DFT results

| Formula | Symmetry | Case | Theory | Remark | Electron effective mass [m_e] |
|---|---|---|---|---|---|
| SnSi2O6 | C2, monoclinic | - | RPBE | - | 0.61 |
| ferroelectric orthorhombic hafnium oxide | - | - | LAK | - | 2.07 |
| Sc2InAlO6 | R3, rhombohedral | under biaxial strain of -1% in the (0001) plane | DFT (LDA) | - | 0.53 |
| CaMgZnN2 | P2/c, monoclinic | - | DFT (PBEsol) | - | 0.17 |
| GaAl6P7 | Cm | -1% biaxial strain in the (010) plane | DFT (r2SCAN) | - | 0.33 |
| GeSb2Se2Te2 | - | sheet, -1% uniaxial strain in its plane, at right angles to a shortest lattice vector | DFT (r2SCAN) | doubtful: the k-points may have missed a band edge, or a crossing of bands | 0.20 |
| YSc4In3N8 | Pm, monoclinic | under biaxial strain of -1% in the (001) plane | DFT (PBEsol) | - | 0.41 |
| inverse spinel magnesium gallate | Imma, orthorhombic | uniaxial strain ε = +2.25% along [001] | DFT (PBE) | doubtful: the differences between the cells may be largely numerical noise or rounding | 0.25 |
| AlTaO4 | Cmmm | - | DFT (PBEsol) | - | 0.80 |
| ZnGeO2 | P4mm, tetragonal | - | rev-vdW-DF2 | - | 0.88 |
| Ga6Te3Se2S | - | nanosheet | PBE+D3(BJ) | - | 0.30 |
| TiSi2O6 | C2, monoclinic | uniaxial strain ε = -2% along [010] | LAK | doubtful | 9.07 |
| Sr2ZrHfO6 | P4/mmm | at 8 GPa | DFT (PBEsol) | - | 0.46 |
| anti-Ruddlesden–Popper Ba4As2O | I4/mmm | - | DFT (PBEsol) | - | 0.19 |
| InGa3Al2N6 | P3m1, trigonal | - | DFT (LDA) | - | 0.19 |
| Ba2TiSnO6 | Pmm2 | +0.5% biaxial strain in the (010) plane | DFT (PBE) | - | 0.36 |